According to r²SCAN on r²SCAN+rVV10 geometries, a free-standing (-111) film of 6 cation layers cut from monoclinic (P21/c) Hf0.5Zr0.5O2 (Hf and Zr in alternate planes, with 2 H2O taken up on each face, doped with 2 La for Hf and 1 O vacancy per 44 Å² cell, dopants in the middle layers) (remark: not checked against measurements) has a solution energy (taking up hexagonal La2O3 and giving off monoclinic HfO2) of 0.994 eV per La.

At the LDA on r²SCAN+rVV10 geometries level, a freestanding HfO$_{2}$ membrane with (111) faces and 6 cation layers, derived from the polar oIII polymorph (Pca2_1) (polar axis c, with 1 × (OH⁻ added on the positive face and H⁺ added on the negative face), doped with 2 La for Hf and 1 O vacancy per 45 Å² cell, dopants in the outermost cation layer at the polarization's negative face) (remark: not checked against measurements; includes a lasting rearrangement of the host) shows a solution energy (taking up hexagonal La2O3 and giving off monoclinic HfO2) of -0.778 eV per La.